Simulation summary

Ga substituting for Hf near the a-HfO2/a-InGaZn4O7 interface, 1.0 Å into the amorphous HfO2 from interface 1, at a site bonded to 7 O | HSE06 (remark: one site in one model; a metastable level; the glass itself may hold the carrier; this method missed its lab check) | 0/-1 CTL referenced to the VBM of amorphous InGaZn4O7: 0.53 eV | depth of the (0/-1) defect level below the conduction band edge of amorphous InGaZn4O7: 1.94 eV | 0/-1 CTL referenced to the VBM of amorphous HfO2: 0.26 eV | depth of the (0/-1) defect level below the conduction band edge of amorphous HfO2: 5.29 eV